Calculated properties

freestanding ZrO2 membrane with (-111) faces and 6 cation layers, derived from the monoclinic P21/c polymorph, bare, doped with 2 Nd for Zr and 1 O vacancy per 44 Å² cell, dopants in the second cation layer by r2SCAN+rVV10 (remark: not checked against measurements; includes a move of the O vacancy to the surface) → mean effective coordination number of Nd 7.3, mean bond length of Nd 2.375 Å, mean Bader charge of Nd 2.16 e, shortest distance from Nd to Nd 3.68 Å, shortest distance from Nd to O vacancy 4.65 Å, mean change in the bond vectors far from the dopants 0.07 Å